H-passivated Si(100)-2×1 surface made up of H–Si–Si–H dimers, band of the rock of CH3 bonded to C (mixed with the rock of CH2 bonded to two C; rock of CH2 bonded to C and Si; the lower in wavenumber of 2 such; one mode per cell) at the reacting site after the step Si-H* + Si(nPr)(OMe)3 → Si-Si(nPr)(OMe)2* + MeOH, 1.2 nm² surface cell / r2SCAN+rVV10 (remark: not checked against measurements; this method's intensities are noisy on Si and Ge, and weak ones by twofold or more; the product may have lower forms) / infrared intensity I_⊥ (per cell, field perpendicular to the surface plane): 13 km/mol